{"formula": "Li2 Nb1 O6 Sb1", "sg": "R3̄, No. 148", "xc": "r2SCAN meta-GGA", "electron effective mass m* [m₀]": 0.76}
{"formula": "Bi1 Rb1 Te2", "sg": "R3̄m, No. 166", "xc": "WC", "electron effective mass m* [m₀]": 0.14}
{"formula": "Ag1 Cs2 O2 Rb3 Te1", "sg": "Pmm2, No. 25", "xc": "r2SCAN meta-GGA", "electron effective mass m* [m₀]": 0.62}
{"formula": "YInV2O8", "sg": "I-4", "xc": "r2SCAN+D3(BJ)-ATM", "remark": "doubtful", "electron effective mass m* [m₀]": 2.32}
{"formula": "I1 La1 O4 Sc2", "sg": "P4/mmm, No. 123", "xc": "HSE06 hybrid DFT", "electron effective mass m* [m₀]": 0.70}
{"formula": "Cs2 F4 O2 Os1", "sg": "C2/m, No. 12", "xc": "GGA-PBEsol", "remark": "doubtful", "electron effective mass m* [m₀]": 3.77}
{"formula": "Al2Ga2TeSe2S", "sg": "Pm", "xc": "r2SCAN+D3(BJ)", "remark": "doubtful", "electron effective mass m* [m₀]": 0.39}
{"formula": "LiLaS2", "sg": "R-3m", "xc": "GGA-PBEsol", "electron effective mass m* [m₀]": 0.51}
{"formula": "S3 Se3 Sn2 Ti1", "sg": "P3m1, No. 156", "xc": "rVV10", "remark": "doubtful: the gap is so narrow that the bands may be inverted", "electron effective mass m* [m₀]": 0.59}
{"formula": "Cd1 Mg1 Se5 Zn3", "sg": "Imm2, No. 44", "xc": "optPBE-vdW", "electron effective mass m* [m₀]": 0.10}
{"formula": "Ga1 Sc3 Se3 Te3", "sg": "Pm, No. 6", "xc": "r2SCAN+rVV10", "electron effective mass m* [m₀]": 0.59}
{"formula": "Cs2LaAgBr6", "sg": "Fm-3m", "xc": "GGA-PBEsol", "electron effective mass m* [m₀]": 0.48}
{"formula": "Ag1 B1 S2", "sg": "I4̄2d, No. 122", "xc": "GGA-PBEsol", "electron effective mass m* [m₀]": 0.37}
{"formula": "Ac1 Cs2 La1 S4", "sg": "P2/m, No. 10", "xc": "r2SCAN+SOC", "remark": "doubtful", "electron effective mass m* [m₀]": 0.57}
{"formula": "Sn2SiC3", "sg": "Imm2", "xc": "DFT-LDA", "remark": "doubtful", "electron effective mass m* [m₀]": 0.31}
{"formula": "Al6 As3 P1 Sb2", "sg": "P4̄m2, No. 115", "xc": "DFT-LDA", "electron effective mass m* [m₀]": 0.17}
{"formula": "ordered MoTe₀.₅Se₁.₅", "sg": "C2/m, No. 12", "xc": "BEEF-vdW", "remark": "doubtful", "electron effective mass m* [m₀]": 0.72}
{"formula": "CsGeTlCl6", "sg": "P312", "xc": "r2SCAN meta-GGA", "electron effective mass m* [m₀]": 1.72}
{"formula": "Ba2 Cl2 Te1", "sg": "P3̄m1, No. 164", "xc": "DFT-LDA", "electron effective mass m* [m₀]": 0.51}
{"formula": "Al1 Ga1 Se4 Sr1", "sg": "P4/nbm, No. 125", "xc": "r2SCAN meta-GGA", "electron effective mass m* [m₀]": 0.33}
{"formula": "BaSrScSbO6", "sg": "F-43m", "xc": "DFT-LDA", "electron effective mass m* [m₀]": 0.58}
{"formula": "Cs1 Na1 S1", "sg": "R3̄m, No. 166", "xc": "HSE06 hybrid DFT", "electron effective mass m* [m₀]": 0.37}
{"formula": "Pb1 Te4 Zn3", "sg": "R3m, No. 160", "xc": "DFT-LDA", "electron effective mass m* [m₀]": 0.43}
{"formula": "CuInCl4", "sg": "I-4", "xc": "r2SCAN+D3(BJ)+SOC", "electron effective mass m* [m₀]": 0.48}